Calculations on Se-site Ni in free-standing InSe single layer with hybrid DFT (HSE06) (remark: the same atoms are lower as another defect; such sites, shapes and spins missed their lab check) yield an overall spin moment when the charge is +1 of 1 μ_B, a separation between the Ni atom and its closest neighbour, In, for q = +1 of 2.72 angstrom, a q_Bader(Ni), charge state +1 of -0.09 e, an overall spin moment when the charge is 0 of 0.0 μ_B, a separation between the Ni atom and its closest neighbour, In, for q = 0 of 2.53 angstrom and a q_Bader(Ni), charge state 0 of -0.23 e.